[DFT (r2SCAN)] In2 La1 Pt1 (#63): elastic constant C44 = 37.2 GPa, elastic constant C55 = 65.6 GPa, elastic constant C66 = 20.4 GPa
[DFT (r2SCAN)] L12 ScAl3 (Pm-3m): volume per atom = 17.1 Å^3/atom
[DFT (r2SCAN)] F9 Pd1 Rb3 Zn2 (#164): conduction-band effective mass = 3.10 m_0
[GW (G₀W₀@r2SCAN)] Zn3Te2Se (Cc): calculated energy gap = 2.49 eV
[r2SCAN+rVV10] Cs2 I7 Pb2 Rb1 (#139): NN Pb–I separation = 3.13 Å, NN Cs–I separation = 3.77 Å, NN Rb–I separation = 4.27 Å
[hybrid DFT (HSE06)] Ba2 F8 Np1 Tl1 (#119): calculated energy gap = 3.32 eV
[DFT (r2SCAN)] ordered Hf0.5Ti0.5In0.5Al0.5 (#99): NN Ti–Al separation = 2.81 Å, NN Hf–Al separation = 2.93 Å, smallest indium–indium separation d_min = 2.97 Å
[DFT (r2SCAN)] Sr4Pt (Pm-3m): DOS at EF = 0.65 per eV per atom